First-principles data

NaSrLaF6 (space group P3) by DFT-r2SCAN -> calculated density 4.75 g/cm³, E_compound − E_competing phases -14 meV per atom, energy of cohesion 5.43 eV/atom
monoclinic Y(TeO3)F (space group P2_1/m, No. 11) by r2SCAN+rVV10 -> mean atomic volume 17.4 A^3/atom
MoAl6 (space group Cmcm) by DFT-r2SCAN -> calculated density 3.68 g/cm³, E_compound − E_competing phases 120 meV per atom, energy of cohesion 3.99 eV/atom, DOS at the Fermi level 0.37 per eV per atom
BiMn2O6 (space group P-31m) by r2SCAN+U -> total magnetic moment per atom 0.00 μB/atom